An In atom (bonded to 6 O; 2.89 Å from the defect) at interstitial H (charge +1; as a hydroxyl; nearest metals In at 2.6 Å, In at 2.8 Å, In at 2.9 Å, In at 2.9 Å and In at 3.1 Å) in amorphous In-Zn oxide (In:Zn = 5:1) was studied in LAK on r2SCAN geometries (remark: such values missed their lab check, which had only other elements; a learned potential made the glass), where its ¹¹⁵In nuclear quadrupole coupling constant (C_Q) equals 206 MHz.

An In atom (with a share of the trapped electrons; neighbours O at 2.14, 2.29, 2.37 and 2.49 Å; H at 2.03 Å; nearest metal Ga at 2.77 Å; 1.65 Å from the defect) at an O vacancy holding one H (charge -1; as H on metal; the missing O was bonded to 1 In and 2 Ga; nearest metals In at 1.7 Å, Ga at 1.9 Å, Ga at 2.4 Å, In at 3.2 Å and Ga at 3.4 Å) in non-crystalline In-Ga oxide of metal composition In:Ga = 2:1 was studied in LAK on r2SCAN geometries (remark: such values missed their lab check, which had only other elements; a learned potential made the glass; it may ionize in a larger cell; metals trap two of the electrons, and in HSE06 such forms are almost never as stable as charge +1), where its ¹¹⁵In nuclear quadrupole coupling constant (C_Q) equals -246 MHz and its EFG asymmetry parameter η equals 0.77.

An In atom (bonded to 6 O; 3.70 Å from the defect) at an O vacancy (charge +2; the missing O was bonded to 2 Ga and 2 Zn; nearest metals Ga at 2.1 Å, Zn at 2.2 Å, Zn at 2.4 Å, Ga at 2.4 Å and Zn at 3.2 Å) in amorphous multicomponent oxide with In, Ga and Zn cations in a mole ratio of 2:1:3 was studied in LAK on r2SCAN geometries (remark: such values missed their lab check, which had only other elements; a learned potential made the glass), where its ¹¹⁵In nuclear quadrupole coupling constant (C_Q) equals 65 MHz.

Within LAK on r2SCAN geometries, an In atom (bonded to 6 O; to 5 O without the defect; 1.97 Å from the defect) at an O vacancy (charge +2; the missing O was bonded to 2 In and 2 Zn; nearest metals In at 2.0 Å, In at 2.2 Å, Zn at 2.6 Å, Zn at 2.9 Å and Zn at 3.1 Å) in amorphous multicomponent oxide with In, Ga and Zn cations in a mole ratio of 3:1:1 (remark: such values missed their lab check, which had only other elements; a learned potential made the glass; includes a lasting rearrangement of the glass) is found to have a ¹¹⁵In nuclear quadrupole coupling constant (C_Q) of 175 MHz.

An In atom (bonded to 4 O; to 5 O without the defect; 2.20 Å from the defect) at an O vacancy (charge +2; the missing O was bonded to 1 In, 1 Ga and 2 Zn; nearest metals In at 2.2 Å, Zn at 2.3 Å, Ga at 2.5 Å, Zn at 2.6 Å and In at 3.6 Å) in amorphous In-Ga-Zn oxide (In:Ga:Zn = 3:2:1) was studied in LAK on r2SCAN geometries (remark: such values missed their lab check, which had only other elements; a learned potential made the glass; includes a lasting rearrangement of the glass; the sign means little, as η is near 1), where its ¹¹⁵In nuclear quadrupole coupling constant (C_Q) equals 180 MHz.

An In atom (bonded to 5 O; to 6 O without the defect; 2.51 Å from the defect) at an O vacancy (charge +2; the missing O was bonded to 2 In and 1 Ga; nearest metals Ga at 2.0 Å, In at 2.5 Å, In at 3.0 Å, In at 3.2 Å and Ga at 3.4 Å) in amorphous In-Ga oxide (In:Ga = 3:1) was studied in LAK on r2SCAN geometries (remark: such values missed their lab check, which had only other elements; a learned potential made the glass; includes a lasting rearrangement of the glass), where its ¹¹⁵In nuclear quadrupole coupling constant (C_Q) equals -278 MHz.

Within HSE06 on r2SCAN geometries, an In atom (bonded to 6 O; 3.69 Å from the defect) at an O vacancy holding one H (charge +1; as H on metal; the missing O was bonded to 3 In; nearest metals In at 2.1 Å, In at 2.2 Å, In at 2.9 Å, In at 3.7 Å and In at 3.7 Å) in amorphous multicomponent oxide with In, Ga and Zn cations in a mole ratio of 4:1:1 (remark: such values missed their lab check, which had only other elements; a learned potential made the glass) is found to have a ¹¹⁵In nuclear quadrupole coupling constant (C_Q) of 325 MHz.

An In atom (bonded to 6 O; 3.71 Å from the defect) at an O vacancy holding one H (charge -1; as H on metal; the missing O was bonded to 2 In and 1 Ga; nearest metals In at 1.6 Å, In at 2.1 Å, Ga at 2.4 Å, Zn at 3.6 Å and In at 3.9 Å) in amorphous multicomponent oxide with In, Ga and Zn cations in a mole ratio of 10:1:1 was studied in HSE06 on r2SCAN geometries (remark: such values missed their lab check, which had only other elements; a learned potential made the glass; it may ionize in a larger cell; metals trap two of the electrons, and in HSE06 such forms are almost never as stable as charge +1), where its ¹¹⁵In nuclear quadrupole coupling constant (C_Q) equals -156 MHz.

An In atom (bonded to 6 O at 2.08 to 2.26 Å) in non-crystalline In-Zn oxide of metal composition In:Zn = 1:1 (pristine, quenched model 5) was studied in r²SCAN (remark: such values missed their lab check, which had only other elements; a learned potential made the glass), where its ¹¹⁵In nuclear quadrupole coupling constant (C_Q) equals -188 MHz and its EFG asymmetry parameter η equals 0.55.

An In atom (bonded to 6 O at 2.08 to 2.42 Å) in non-crystalline In-Zn oxide of metal composition In:Zn = 2:1 (pristine, quenched model 5) was studied in HSE06 on r2SCAN geometries (remark: such values missed their lab check, which had only other elements; a learned potential made the glass), where its ¹¹⁵In nuclear quadrupole coupling constant (C_Q) equals -166 MHz.